{"compound": "cubic ordered AlSb0.75As0.25", "space_group": "P-43m", "system": "Zn(i), an ordered alloy", "method": "DD-RSH-CAM", "remark": "a lower state may be missing; this method missed its lab check on levels", "0–0 transition energy for hole capture starting from charge state 0 [eV]": 0.81, "Franck–Condon shift for hole capture at charge 0 [eV]": 0.05, "vertical emission energy for radiative hole capture by the 0 state [eV]": 0.76, "spectral width of the emission at T = 300 K (h⁺ capture, initial q = 0) [eV]": 0.12}
{"compound": "polar orthorhombic (Pca21) HfO2 with La on 3.12% of the cation sites and V on 3.12% of the cation sites", "system": "stress-free, one quasi-random Hf30LaVO64 cell, uniform polarization reversal with the polar and spacer layers swapping roles", "method": "r²SCAN+rVV10", "mean anion displacement relative to the cations [Å]": 0.532, "average effective charge carried by an anion during switching [e]": -1.93}